Simulation summary

Within HSE06, a (111)-oriented slab of CoPt3 (t ≈ 11 Å, outermost Co atoms replaced with Zn) is found to have a density of states within about 0.2 eV of the Fermi level of 0.518 states/eV per atom, a spin polarisation near the Fermi level of 5.51 % and a largest spin moment on one atom of 2.534 μB.